We ran HSE06 + transition-state theory with a kT/h prefactor on a Si dangling bond backed by C_2O in the interface region of SiO2 on the 3C-SiC(001) substrate (0.8 Å into the 3C-SiC from interface 1, total charge 0, reaction: Si• + H2 → Si-H + H) (remark: one path at one site in one model; may include a change elsewhere in the stack; the reactants have a lower arrangement; this method missed its lab check) and found that its log10 of the zero-point-energy-corrected forward reaction frequency in Hz (s⁻¹) at 125 °C is 6.0 and its log10 of the zero-point-energy-corrected forward reaction frequency in Hz (s⁻¹) at 400 °C is 9.1.